DFT results

Formula & Functional & Remark & Result \\
\hline
cubic Pt(100)/cubic CdSe(100) interface & r2SCAN+rVV10 & this method failed a lab check: work of separation & work of separation 2.59 J/m² \\
trigonal BaSb$_{2}$O$_{6}$(11$\bar{2}$0)/orthorhombic LaGaO$_{3}$(110) interface & r2SCAN+rVV10 & - & work of separation 1.93 J/m²; shortest distance across 1.87 Å; interface dipole 0.713 eV \\